DFT results

When a (11-22)-oriented surface of cesium titanium tantalum sulfide (CsTi2TaS6) [P-6c2, No. 188] is calculated with DFT (r2SCAN), the surface energy is 0.36 J/m2. When a (10-1)-oriented surface of tantalum nickel telluride (TaNi2Te3) [P21/m, No. 11] (no spin) is calculated with DFT-PBEsol, the surface energy is 0.07 J/m2. When CsRbBa2Zr2Nb2O12 [P-4m2, No. 115] is calculated with DFT (r2SCAN), the formation energy is -3.12 eV/atom. When InZr4N5 [R-3m] is calculated with DFT (r2SCAN), the formation energy is -1.54 eV/atom. We ran DFT (r2SCAN) on a (101)-oriented surface of calcium zirconium nitride (CaZrN2) [I41/amd, No. 141] and found that its surface energy is 1.10 J/m2. When nickel palladium phosphide (NiPdP4) [P2/c, No. 13] is calculated with r2SCAN+rVV10, the shear modulus is 71 GPa and the Young's modulus is 178 GPa. When a (010)-oriented surface of HfTiBC [Cmcm, No. 63] is calculated with DFT (r2SCAN) (remark: on the Ti side of (010), with the saddle 0.25 eV below the gas), the barrier to splitting gaseous NH3 in r2SCAN is 0.00 eV. We ran DFT (r2SCAN) on zirconium ruthenium antimonide (Zr2RuSb2) [F-43m, No. 216] and found that its shear modulus is 50 GPa and its Young's modulus is 131 GPa. We ran r2SCAN+U on Li2MnSc2O5 [C2/m] and found that its largest atomic moment is 4.16 μB, its magnetisation is 0.00 T and its lead of parallel spins over the best other order is -26 meV per magnetic atom. When perovskite CaRhO3 [Pnma, No. 62] is calculated with DFT (r2SCAN), the energy above competing phases is 41 meV/atom and the cohesive energy is 5.09 eV/atom. We ran DFT (r2SCAN) on NiPtO2 [R-3m] and found that its formation energy is -0.92 eV/atom. When bismuth magnesium aluminum telluride (BiMg3Al5Te9) [P1, No. 1] is calculated with r2SCAN+rVV10, the volume is 32.3 Å³/atom.